First-principles data

Crystal, Symmetry, Functional, Formation enthalpy [eV/atom], experiment
Cl2 O6 Sr1, Fdd2, r²SCAN, -0.9, formation enthalpy = -744 kJ/mol (orthorhombic)
CoNiBe6, P4/mmm, r²SCAN, -0.3, -
iron technetium oxide FeTcO3, Pnma, r2SCAN+U, -1.6, -
lanthanum lutetium oxide LaLuO3, R3c, HSE, -3.6, -
ordered TlI0.5Br0.5, Fm-3m, r2SCAN+rVV10, -0.8, -
iron titanium oxide FeTiO3, C2/c, r2SCAN+U, -2.5, "FeTiO3 (trigonal, R-3): formation enthalpy = -1235 kJ/mol (298 K)"
EuIn intermetallic, Pm-3m, r²SCAN, -0.6, -
Sc2CS, P63/mmc, r2SCAN+rVV10, -1.6, -
orthorhombic YNiO3 perovskite, -, GGA-PBE, -2.2, -
Mn2FeO6, P2, r2SCAN+U, -1.6, -
Zr10Co10Ga10H9, P-4, r²SCAN, -0.4, -
RbHg2 intermetallic, I4_1/amd, r²SCAN, -0.3, -
P2 S8, P1, r2SCAN+D4, -0.1, -
mercury thallium oxide HgTl2O, R-3m, HSE06+D3, -0.3, -
Be13 C5 N2, I-4m2, GGA-PBE, -0.4, -
BaPtCl6, P63/m, r2SCAN+rVV10, -1.5, "BaPtCl6 (phase not stated): formation enthalpy = -1180 kJ/mol (single crystal, 298 K)"
Cl1 Co4 O9 P2, P-1, r2SCAN+U, -1.8, -
lithium tantalum sulfide Li3TaS4, I-42m, HSE, -1.3, -
Mn1 N1 Si1 Th1, P4/nmm, r²SCAN, -1.0, -
cobalt ruthenium sulfide Co8RuS8, Fm-3m, r²SCAN, -0.5, -
C6 I2 Mn1, P-3m1, r2SCAN+rVV10, -0.3, -
CsLuTe2, R-3m, r2SCAN+rVV10, -1.6, -
LiTbMgCd4 intermetallic, I-4m2, r²SCAN, -0.3, -
bismuth platinum selenide BiPt3Se5, P31m, r²SCAN, -0.4, -